DFT results

Ag₂HfSe₃ (Cmc2₁, orthorhombic)
functional: r2SCAN meta-GGA
remark: doubtful: it includes the strain energy of another functional's geometry
heat of formation: -0.68 eV per atom

Co4PdSi5 (P4/m)
functional: HSE06 hybrid DFT
remark: doubtful
atomic volume: 11.2 Å^3/atom

pseudobrookite-type MgTi₂O₅, shear strain of +3.6% between the [010] and [100] directions
functional: HSE06 hybrid DFT
calculated smallest direct gap: 4.493 eV
measured: unstrained MgTi2O5 (pseudobrookite, Cmcm): band gap = 3.4 eV

ZrNi₂Zn₃ (P6/mmm, hexagonal)
functional: HSE06 hybrid DFT
calculated energy gap: 0.00 eV

WMo₂TiSe₈ (P3m1, trigonal), under uniaxial strain of +3.6% in the [11-20] direction
functional: HSE06+D3(BJ)
calculated energy gap: 0.00 eV

Ti₁₀Mn₈FeCu (I4/mmm, tetragonal)
functional: MACE-MPA-0 (machine-learned potential)
remark: without LO-TO splitting
ω_max(Γ): 277 1/cm

ScNbN2 (P3m1)
functional: r2SCAN meta-GGA
heat of formation: -1.67 eV per atom

CaIn2Pb (P4/mmm)
functional: HLE17
calculated energy gap: 0.00 eV

Nb₂CSTe (P3m1, trigonal)
functional: PBEsol+DMFT
largest long-lived d-shell local moment in the paramagnetic state: 0.086 Bohr magnetons
max. instantaneous d moment: 1.691 Bohr magnetons
quasiparticle mass renormalisation: 1.059

Ta₇NbC₄ (Pm, monoclinic)
functional: rev-vdW-DF2
calculated energy gap: 0.00 eV

InBi (Fm-3m, cubic)
functional: WC
density of electronic states g(E) within roughly 0.2 eV on either side of the Fermi level: 0.637 states/eV per atom
average Fermi velocity: 11.09 10⁵ m/s

InBAsSb (P4/mmm)
functional: OFR2
atomic volume: 20.4 Å^3/atom